Formula & Space group & System & Theory & Average lateral strain [%] \\
\hline
trigonal CNTi2 & P3m1 & +1.2% [0001] uniaxial strain & GGA-PBE & -0.253 \\
rhombohedral ordered Mg0.6Zn0.4O & R-3m & +3% [0001] uniaxial strain & GGA-PBEsol & -0.600 \\
hexagonal MnZn3 & P6_3/mmc & -1% [1-100] uniaxial strain & GGA-PBEsol & 0.330 \\
hexagonal AlBNP & P-6m2 & +1% [11-20] uniaxial strain & PBE+D3(BJ) & -0.194 \\
δ-NW & - & -0.5% [1-100] uniaxial strain & GGA-PBEsol & 0.126 \\
Ca3Zn6As3BiP2 & P31m & +0.8% uniaxial strain along [11-20] & GGA-PBE & -0.185 \\
AgCu7O4 & R-3m & -1.5% uniaxial strain along [1-100] & GGA-PBE & 0.728 \\
tetragonal Ge3PtSe3Te & P4/mmm & -1% [110] uniaxial strain & r²SCAN & 0.322 \\